Simulation summary

formula & space group & case & method & result \\
\hline
AgRh$_{2}$Y$_{3}$ & P4/mmm & +0.75% biaxial strain parallel to (001) & WC & ⟨σ$_{∥}$⟩ (tension positive) 0.830 GPa \\
Sc$_{2}$Hg$_{2}$Au$_{2}$TeS$_{5}$ & P1 & - & GGA-PBEsol & enthalpy of formation -0.7 eV per atom \\